{"compound": "PuPt", "space_group": "Cmcm", "system": "(001) surface, 8.5 Å film", "method": "DFT-PBEsol", "average nearest-neighbor distance [Å]": 2.826, "vertical distance between the film's topmost and bottommost nuclei [Å]": 6.314, "separation of the closest pair of atoms [Å]": 2.804}
{"compound": "Al2O6SrTi (001)", "space_group": "C2/c, monoclinic", "system": "8.3 Å film", "method": "AM05", "calculated Eg^dir [eV]": 2.541}
{"compound": "HfN", "space_group": "P63/mmc", "method": "r²SCAN+D3(BJ)", "remark": "doubtful: it includes the strain energy of another functional's geometry", "formation energy from the elements [eV per atom]": -1.9, "expt.": "HfN (cubic, Fm-3m): formation enthalpy -88.24 kcal/mol"}
{"compound": "AgS4Sc5Se4", "space_group": "Imm2, orthorhombic", "method": "DFT-r2SCAN", "energy of mixing ΔE_mix (reference states: Sc5AgS8 and Sc5AgSe8, both in space group F-43m) [meV/atom]": 4.135}
{"compound": "BaSnSrTe3", "space_group": "C2, monoclinic", "method": "SOGGA", "effective mass of electrons [mₑ]": 0.24}
{"compound": "C6CrTa3Ti2", "space_group": "C2/m, monoclinic", "system": "neutral vacancy on the tantalum sublattice (site 1 of 2), 24-atom cell, from the pure elements", "method": "optPBE-vdW", "remark": "doubtful: it includes the strain energy of another functional's geometry", "ΔEf [eV]": 5.2}
{"compound": "CaO8Ti2W (010)", "space_group": "C2/m, monoclinic", "system": "9.6 Å film", "method": "DFT-HSE06", "γ_surf [J/m^2]": 0.9}
{"compound": "RbK2OCl", "space_group": "P4/mbm", "method": "DFT-PBEsol", "K0 [GPa]": 21}
{"compound": "Ag2Au2LaLi3", "space_group": "C2/m, monoclinic", "method": "DFT-r2SCAN", "remark": "doubtful: it includes the strain energy of another functional's geometry", "energy of mixing ΔE_mix (reference states: Li3LaAg4 and Li3LaAu4, both in space group R-3m) [meV/atom]": -48.46}
{"compound": "BaSn5Te6", "space_group": "C2/m", "system": "(010) surface, 13.6 Å film", "method": "DFT-HSE06", "remark": "doubtful: it includes the strain energy of another functional's geometry", "γ_surf [J/m^2]": 0.2}
{"compound": "ZnSe", "space_group": "C222", "method": "PBEsol+D3", "calculated band-gap energy [eV]": 0.9, "expt.": "ZnSe (zincblende, F-43m): band gap 2.7 eV (298 K)"}
{"compound": "Al6C3N2", "space_group": "R-3m, rhombohedral", "system": "titanium substituting for aluminum (next to 1 N), 1 in 24", "method": "DFT-PBEsol", "remark": "doubtful", "net magnetic moment of the simulation cell (spin only) [μ_B]": 0.143, "largest single-site spin moment (m_max) [μ_B]": 0.081}
{"compound": "GeTe6Ti", "space_group": "C2/m, monoclinic", "method": "HSE06+D3(BJ)", "calculated band-gap energy [eV]": 0.6}
{"compound": "Al5Fe4Ir", "system": "film with its surfaces parallel to the (110) planes, about 8 Å thick, with Zn for the outermost Al", "method": "DFT-HSE06", "DOS within ~0.2 eV of EF [states/eV per atom]": 0.278, "spin polarisation of the electronic states near the Fermi level [%]": 4.69, "largest single-site spin moment (m_max) [μ_B]": 3.065}
{"compound": "AgF6Te", "space_group": "P-31c, trigonal", "method": "DFT-PBEsol", "unit-cell parameter a [Å]": 5.727, "lattice parameter c [Å]": 10.47}
{"compound": "La2VPt3Si4", "space_group": "P-4m2", "method": "r²SCAN+rVV10", "DOS within ~0.4 eV of EF [states/eV per atom]": 0.468, "spin polarisation of the electronic states near the Fermi level [%]": 7.08, "largest single-site spin moment (m_max) [μ_B]": 2.063}